Pu₂Pd₂In (P4/mbm, #127) by PBEsol (remark: not the ground state) => transverse wave speed cT in a polycrystalline solid 1.567 km/s, elastic Debye temperature θD 188.5 K
AuAgSn₄ (Imma, #74) by PET-OMat-S (machine-learned potential) (remark: doubtful: it relaxed to a cell whose proportions differ from the given one's by over 8%) => transverse wave speed cT in a polycrystalline solid 0.699 km/s, elastic Debye temperature θD 80.07 K
LaFe₂Ga (P6₃/mmc, #194), with the lattice vectors of LaFe₂Si by r2SCAN => transverse wave speed cT in a polycrystalline solid 2.294 km/s, elastic Debye temperature θD 288.1 K
Ag₂CuSnTe₄ (Aem2, #39) by PET-OMat-S (machine-learned potential) => transverse wave speed cT in a polycrystalline solid 1.319 km/s, elastic Debye temperature θD 140.3 K